Q: What does DFT-PBE give for HfVTiN3 (P-3m1, #164) (P-3m1-ordered, unlike-pair fraction 33%)?
A: The electronic density of states near the Fermi level (within about 0.4 eV) is 0.525 states/eV per atom.

Q: What does DFT (r2SCAN) give for spinel FeCr2S4 (Fd-3m) (-1.5% biaxial strain in the (001) plane) (remark: not the ground state; doubtful)?
A: The electronic density of states near the Fermi level (within about 0.4 eV) is 0.415 states/eV per atom and the spin polarization near E_F is -85.52 %.

Q: What does DFT-PBEsol give for Ti5MoN6 (C2/m, #12) (-3.6% uniaxial strain parallel to [001])?
A: The electronic density of states near the Fermi level (within about 0.4 eV) is 0.427 states/eV per atom, the strain energy is 17.30 meV per atom and the uniaxial stress σ (positive in tension) is -16.56 GPa.

Q: What does DFT (r2SCAN) give for Au2CuSn3 (R-3c, #167) (under 3 GPa pressure) (remark: doubtful: the average over energy may be far from the value at the Fermi level itself, and can even change the other way)?
A: The electronic density of states near the Fermi level (within about 0.4 eV) is 0.321 states/eV per atom.

Task: estimate the LAK result for Hf4AlN3 (P6_3/mmc, #194) (fixed Ti4AlN3 cell).
Answer: electronic density of states near the Fermi level (within about 0.4 eV) 0.191 states/eV per atom

Task: estimate the DFT (r2SCAN) result for Nb4VSe8 (P6_3/mmc, #194) (under 2 GPa pressure).
Answer: electronic density of states near the Fermi level (within about 0.4 eV) 0.342 states/eV per atom, spin polarization near E_F 15.47 % and largest atomic spin magnetic moment 1.842 μB

Q: What does DFT (LDA) give for W3PtS8 (P-6m2)?
A: The electronic density of states near the Fermi level (within about 0.4 eV) is 0.247 states/eV per atom.

Q: What does PW91 give for TiTaNbCo9 (P4mm, #99)?
A: The electronic density of states near the Fermi level (within about 0.4 eV) is 1.205 states/eV per atom.

Task: estimate the RPBE result for RuIr2NbO8 (Imm2, #44) (under +1.5% shear between [100] and [010]).
Answer: electronic density of states near the Fermi level (within about 0.4 eV) 0.409 states/eV per atom

Q: What does vdW-DF-cx give for HfZrCN (Cm, #8) (uniaxially strained by +1.6% along [100], zero transverse strain)?
A: The electronic density of states near the Fermi level (within about 0.4 eV) is 0.233 states/eV per atom.

Q: What does DFT-PBE give for Ag11CuSn4 (Pmm2) (-2.4% biaxial strain in the (001) plane) (remark: doubtful: the k-mesh, or the interpolation on it, may be too coarse)?
A: The electronic density of states near the Fermi level (within about 0.4 eV) is 0.273 states/eV per atom.

Q: What does DFT-PBEsol give for Ti3MoAl8 (Imm2, #44)?
A: The electronic density of states near the Fermi level (within about 0.4 eV) is 0.564 states/eV per atom.

Task: estimate the PBE+D4 result for Ag5LiF6 (P-3m1, #164) ((0001) biaxial strain, ε_∥ = -3%, ε_⊥ = 0).
Answer: electronic density of states near the Fermi level (within about 0.4 eV) 0.073 states/eV per atom

Task: estimate the vdW-DF-cx result for TaCr5N6 (P-6m2, #187).
Answer: electronic density of states near the Fermi level (within about 0.4 eV) 0.633 states/eV per atom

Q: What does DFT-PBE give for MnFeNi (Cm, #8)?
A: The electronic density of states near the Fermi level (within about 0.4 eV) is 1.348 states/eV per atom and the largest atomic spin magnetic moment is 1.920 μB.

Q: What does DFT-PBEsol give for Li4TaIr3O8 (R-3m) (remark: doubtful)?
A: The electronic density of states near the Fermi level (within about 0.4 eV) is 0.362 states/eV per atom and the largest atomic spin magnetic moment is 0.443 μB.